## addition of one C₆H₄O₂²⁻ to aqueous [Al(C₆H₄O₂)₂(H₂O)₂]⁻, giving [Al(C₆H₄O₂)₃]³⁻ with release of 2 H₂O, ligand, in any protonation state: catecholate
LC-ωPBE-D3(BJ)/SMD//B3LYP-D4 with no outer waters results
remark: the same calculation in ωB97M-V/SMD missed its lab check; the method's mean absolute error on like measurements is 10.4 log units
lg K for complex formation at 25 °C: 21.5

## reaction of [Ba(H₂O)₉]²⁺ with C₂H₃O₂⁻ in water to give [Ba(C₂H₃O₂)(H₂O)₈]⁺ and H₂O, ligand, in any protonation state: acetate
ωB97M-V/SMD//B3LYP-D4 with 12 explicit outer waters results
remark: this method missed its lab check; the method's mean absolute error on like measurements is 2.5 log units
lg K for complex formation at 25 °C: 2.6
standard Gibbs energy of reaction (ΔrG°) at 25 °C: -15.0 kJ/mol

## the aqueous equilibrium [Ni(H2PO4)2(H2O)4] + H2PO4⁻ ⇌ [Ni(H2PO4)3(H2O)3]⁻ + H2O, ligand, in any protonation state: phosphate
PBE0-D3(BJ)/SMD//B3LYP-D4 with 12 explicit outer waters results
remark: the same calculation in ωB97M-V/SMD missed its lab check; the method's mean absolute error on like measurements is 3.3 log units
lg K for complex formation at 25 °C: 2.0

## aqueous equilibrium [Sr(H₂O)₉]²⁺ + C₁₀H₁₂N₂O₈⁴⁻ ⇌ [Sr(C₁₀H₁₂N₂O₈)(H₂O)₃]²⁻ + 6 H₂O, ligand, in any protonation state: ethylenediaminetetraacetate
PBE0-D3(BJ)/SMD//B3LYP-D4 with no outer waters results
remark: the same calculation in ωB97M-V/SMD missed its lab check; the method's mean absolute error on like measurements is 10.0 log units
lg K for complex formation at 25 °C: 25.8

## the aqueous equilibrium [Pd(C2H4NO2)(H2O)2]⁺ + C2H4NO2⁻ ⇌ [Pd(C2H4NO2)2] + 2 H2O, ligand, in any protonation state: glycinate
DLPNO-CCSD(T)/CBS//B3LYP-D4 plus ωB97M-V/SMD solvation with no outer waters results
remark: the same calculation in ωB97M-V/SMD missed its lab check; the method's mean absolute error on like measurements is 9.5 log units; a structure keeps a stray imaginary mode
lg K for complex formation at 25 °C: 21.9

## the aqueous equilibrium [Ce(H2O)9]⁴⁺ + C10H12N2O8⁴⁻ ⇌ [Ce(C10H12N2O8)(H2O)2] + 7 H2O, ligand, in any protonation state: ethylenediaminetetraacetate
LC-ωPBE-D3(BJ)/SMD//B3LYP-D4 with no outer waters results
remark: the same calculation in ωB97M-V/SMD missed its lab check; the method's mean absolute error on like measurements is 10.4 log units
lg K for complex formation at 25 °C: 78.7

## binding of C₂H₄O₇P₂⁴⁻ to [Cr(H₂O)₆]³⁺ in water to give [Cr(C₂H₄O₇P₂)(H₂O)₄]⁻ and 2 H₂O, ligand, in any protonation state: 1-hydroxyethane-1,1-diphosphonate
PBE0-D3(BJ)/SMD//B3LYP-D4 with 12 explicit outer waters results
remark: the same calculation in ωB97M-V/SMD missed its lab check; the method's mean absolute error on like measurements is 3.3 log units
lg K for complex formation at 25 °C: 25.1

## aqueous equilibrium [Ce(H2O)8]³⁺ + H2NSO3⁻ ⇌ [Ce(H2NSO3)(H2O)8]²⁺, ligand, in any protonation state: sulfamate
ωB97M-V/C-PCM//B3LYP-D4 with no outer waters results
remark: the same calculation in ωB97M-V/SMD missed its lab check
lg K for complex formation at 25 °C: 9.2

## [Ce(H₂O)₈]³⁺ + C₅H₈NO₂⁻ ⇌ [Ce(C₅H₈NO₂)(H₂O)₇]²⁺ + H₂O in water, ligand, in any protonation state: L-prolinate
r²SCAN-D4/SMD//B3LYP-D4 with 12 explicit outer waters results
remark: the same calculation in ωB97M-V/SMD missed its lab check; the method's mean absolute error on like measurements is 2.9 log units; Ce's f orbital was held fixed, which can move it by several kJ/mol
lg K for complex formation at 25 °C: 4.1

## reaction of [La(H₃SiO₄)(H₂O)₇]²⁺ with H₃SiO₄⁻ in water to give [La(H₃SiO₄)₂(H₂O)₆]⁺ and H₂O, ligand, in any protonation state: silicate
ωB97M-V/SMD//B3LYP-D4 with no outer waters results
remark: this method missed its lab check; the method's mean absolute error on like measurements is 9.3 log units
lg K for complex formation at 25 °C: 8.0
standard Gibbs energy of reaction (ΔrG°) at 25 °C: -45.8 kJ/mol

## reaction of [Ba(H₂O)₉]²⁺ with C₂H₄NO₂⁻ in water to give [Ba(C₂H₄NO₂)(H₂O)₈]⁺ and H₂O, ligand, in any protonation state: glycinate
ωB97M-V/SMD//B3LYP-D4 with no outer waters results
remark: this method missed its lab check; the method's mean absolute error on like measurements is 9.3 log units
lg K for complex formation at 25 °C: 2.9
standard Gibbs energy of reaction (ΔrG°) at 25 °C: -16.5 kJ/mol

## aqueous equilibrium [Y(SO₄)(H₂O)₇]⁺ + SO₄²⁻ ⇌ [Y(SO₄)₂(H₂O)₆]⁻ + H₂O, ligand, in any protonation state: sulfate
r²SCAN-D4/SMD//B3LYP-D4 with 12 explicit outer waters results
remark: the same calculation in ωB97M-V/SMD missed its lab check; the method's mean absolute error on like measurements is 2.9 log units
lg K for complex formation at 25 °C: 5.3